DFT results

a near-interface Ga dangling bond with three N back-bonds at SiO2 on both polar faces of Al0.25Ga0.75N (0.6 Å into the Al0.25Ga0.75N from interface 1, the metal face, (0001), of Al0.25Ga0.75N against SiO2, total charge 0, reaction: among the atoms of Ga-Cl + H2O, a step that breaks Al-Cl and forms Al-O) was studied in HISS (remark: one path at one site in one model; a more direct path may be much lower; not checked against measurements), where its transition-state energy relative to the isolated neutral passivated site and gas-phase H2O equals 0.39 eV.